Simulation summary

Te on the As site (next to 4 In) in In4Ga3As3Sb4 [P1] (1 in every 6 substituted) was studied in HSE06 hybrid DFT, where its computed occupied-unoccupied gap equals 0.000 eV. Vanadium on the Zn site in ecandrewsite (ZnTiO3) (with 7.14% vanadium) was studied in r2SCAN50, where its computed occupied-unoccupied gap equals 5.869 eV, its total spin moment per cell equals 3 μ_B and its maximum site-projected spin moment equals 2.443 μ_B. Within GGA-PBEsol, Zn on the In site (site 2 of 2) in In7AlAs8 [I-4m2] (1 in every 14 substituted) is found to have a computed occupied-unoccupied gap of 0.000 eV. Bi on the Sc site in YScO2 [R-3m] (1 in every 7 substituted) was studied in GGA-PBEsol, where its computed occupied-unoccupied gap equals 0.000 eV. Si substituting for O (next to 1 Mg and 3 Nb) in Mg3Nb6O11 [P-3m1] (1 in 22) was studied in GGA-PBEsol, where its computed occupied-unoccupied gap equals 0.000 eV. Ti substituting for Hg in zinc-blende HgSe [F-43m] (1 in 16) was studied in HSE06 hybrid DFT (remark: doubtful: the moment doesn't fit the electron count, so bands are partly filled on this k-mesh), where its computed occupied-unoccupied gap equals 0.000 eV, its total spin moment per cell equals 1.75 μ_B and its maximum site-projected spin moment equals 1.337 μ_B. Ag2CuAsO4 [P1] was studied in rVV10, where its computed occupied-unoccupied gap equals 0.163 eV. Within GGA-PBEsol, In on the Ge site (site 2 of 5) in SnGe5Se3Te3 [Cm] (with 10% indium) is found to have a computed occupied-unoccupied gap of 0.000 eV and a computed largest gap near E_F of 0.219 eV. Within GW (G₀W₀@r2SCAN), neutral antisite C on the S sublattice in LiCNS [Pnma] (simulation box of 32 atoms) is found to have a computed occupied-unoccupied gap of 3.803 eV. An Ir substitutional in Ge [P-3m1] (1 in every 36 substituted) was studied in DFT-LDA, where its computed occupied-unoccupied gap equals 0.000 eV. Zr on the Sn site in alpha-SnS (1 in every 16 substituted) was studied in GGA-PBEsol, where its computed occupied-unoccupied gap equals 0.000 eV and its computed largest gap near E_F equals 0.558 eV. When undoped SnS (Pnma) is measured, the band gap is 1.1 eV. La on the Sr site (site 1 of 2) in Ba7Sr4Ca [P-3m1] (1 in every 16 substituted) was studied in GGA-PBEsol (remark: doubtful: the moment doesn't fit the electron count, so bands are partly filled on this k-mesh), where its computed occupied-unoccupied gap equals 0.000 eV. Within HSE06+D3(BJ), Nb substituting for Te (6-fold site) in β-As2Te3 [R-3m] (1 in 21) is found to have a computed occupied-unoccupied gap of 0.000 eV. The neutral Sr vacancy in SrCo2N2 [I4/mcm] (simulation box of 30 atoms) was studied in HSE06 hybrid DFT, where its computed occupied-unoccupied gap equals 0.000 eV. Pd substituting for Hf in cubic Hf3N4 [I-43d] (16.7% Pd) was studied in r2SCAN0, where its computed occupied-unoccupied gap equals 1.551 eV. Te3Se4 [C2/m] was studied in rev-vdW-DF2, where its computed occupied-unoccupied gap equals 0.000 eV. Within HISS, neutral antisite Al on the In sublattice (site 2 of 6) in In3AlNP3 [Cm] (simulation box of 48 atoms) is found to have a computed occupied-unoccupied gap of 0.068 eV. Pb on the Na site in Na2MgH4Se2O10 [P-1] (1 in every 4 substituted) was studied in DFT-LDA, where its computed occupied-unoccupied gap equals 0.602 eV. Within r2SCAN+D3(BJ)-ATM, P on the S site in Hg3SSeTe [Imm2] (1 in every 5 substituted) is found to have a computed occupied-unoccupied gap of 0.000 eV. Sn7Ge7Si2 [P3m1] was studied in GGA-PBEsol, where its computed occupied-unoccupied gap equals 0.000 eV. Within HSE06 hybrid DFT, Sn on the P site (next to 4 Ga) in Ga2Al4N3P3 [P3m1] (1 in every 12 substituted) is found to have a computed occupied-unoccupied gap of 0.000 eV. Within r2SCAN meta-GGA, Zn on the C site in CN [Pnnm] (1 in every 16 substituted) is found to have a computed occupied-unoccupied gap of 1.687 eV. Within GGA-PBEsol, Se on the Bi site in K4Na2AsBi [P-6m2] (1 in every 4 substituted) is found to have a computed occupied-unoccupied gap of 0.000 eV. Pb on the Te site (next to 3 As) in Ge2As2Te5 [P-3m1] (with 20% lead) was studied in HSE06 hybrid DFT, where its computed occupied-unoccupied gap equals 0.000 eV.